DFT results

Task: estimate the LDA result for NaLi3Se2 [P-4m2].
Answer: elastic constant C33 65.31 GPa, elastic constant C44 16.76 GPa, Poisson's ratio (Hill average) 0.266, longitudinal speed of sound in a polycrystal 4.584 km/s, transverse speed of sound in a polycrystal 2.590 km/s and elastic Debye temperature 321.5 K

Q: What does HSE06 give for LaGaIn₂O₆ [R3̄, no. 148]?
A: The elastic constant C33 is 211.0 GPa, the elastic constant C44 is 45.81 GPa, the Poisson's ratio (Hill average) is 0.304, the longitudinal speed of sound in a polycrystal is 5.892 km/s, the transverse speed of sound in a polycrystal is 3.129 km/s and the elastic Debye temperature is 429.0 K.

Task: estimate the PBEsol result for W₂P₃ [P6̄m2, no. 187].
Answer: elastic constant C33 458.5 GPa, elastic constant C44 96.16 GPa, Poisson's ratio (Hill average) 0.283, longitudinal speed of sound in a polycrystal 5.703 km/s, transverse speed of sound in a polycrystal 3.137 km/s and elastic Debye temperature 418.6 K

Task: estimate the PBEsol result for SrLaRh2N2 [P-4m2].
Answer: elastic constant C33 137.1 GPa, elastic constant C44 34.33 GPa, Poisson's ratio (Hill average) 0.319, longitudinal speed of sound in a polycrystal 5.109 km/s, transverse speed of sound in a polycrystal 2.635 km/s and elastic Debye temperature 336.5 K

Task: estimate the PBEsol result for Ba₂AuCu [P4/mmm, no. 123].
Answer: elastic constant C33 52.73 GPa, elastic constant C44 14.22 GPa, Drude plasma energy (mean over directions) 5.179 eV, Drude plasma energy (in the basal plane) 5.238 eV, Drude plasma energy (along c) 5.058 eV and resistivity times mean free path, ρλ (mean over directions) 11.23 10⁻¹⁶ Ω m²

Q: What does BEEF-vdW give for CsLaSe₂O₈ [P3̄m1, no. 164]?
A: The elastic constant C33 is 19.64 GPa, the elastic constant C44 is 9.93 GPa, the Poisson's ratio (Hill average) is 0.317, the longitudinal speed of sound in a polycrystal is 3.006 km/s, the transverse speed of sound in a polycrystal is 1.555 km/s and the elastic Debye temperature is 182.2 K.

Q: What does GAM give for La₂YO₃ [P3̄m1, no. 164]?
A: The elastic constant C33 is 157.6 GPa, the elastic constant C44 is 75.27 GPa, the Poisson's ratio (Hill average) is 0.245, the longitudinal speed of sound in a polycrystal is 5.328 km/s, the transverse speed of sound in a polycrystal is 3.095 km/s and the elastic Debye temperature is 399.7 K.

Task: estimate the rVV10 result for Ti₃PtSe₈ [P3̄m1, no. 164].
Answer: elastic constant C33 42.39 GPa, elastic constant C44 13.85 GPa and Poisson's ratio (Hill average) 0.264

Q: What does PBEsol give for Cd4SSe2Te [P4mm]?
A: The elastic constant C33 is 50.35 GPa, the elastic constant C44 is 22.12 GPa, the Poisson's ratio (Hill average) is 0.329, the longitudinal speed of sound in a polycrystal is 3.496 km/s, the transverse speed of sound in a polycrystal is 1.764 km/s and the elastic Debye temperature is 206.6 K.

Q: What does PBEsol give for PtAl₄Si [P4/mmm, no. 123]?
A: The elastic constant C33 is 143.8 GPa, the elastic constant C44 is 82.71 GPa, the Drude plasma energy (mean over directions) is 4.771 eV, the Drude plasma energy (in the basal plane) is 4.887 eV, the Drude plasma energy (along c) is 4.532 eV and the resistivity times mean free path, ρλ (mean over directions) is 18.00 10⁻¹⁶ Ω m².

Q: What does HSE06 give for Hf₂BiN [P6₃/mmc, no. 194]?
A: The elastic constant C33 is 257.4 GPa, the elastic constant C44 is 93.28 GPa, the Poisson's ratio (Hill average) is 0.323, the longitudinal speed of sound in a polycrystal is 4.118 km/s, the transverse speed of sound in a polycrystal is 2.104 km/s and the elastic Debye temperature is 270.4 K.

Task: estimate the PBEsol result for Y₂NiCuC [P4/mmm, no. 123].
Answer: elastic constant C33 297.8 GPa, elastic constant C44 36.78 GPa, Drude plasma energy (mean over directions) 4.372 eV, Drude plasma energy (in the basal plane) 3.774 eV, Drude plasma energy (along c) 5.373 eV and resistivity times mean free path, ρλ (mean over directions) 12.00 10⁻¹⁶ Ω m²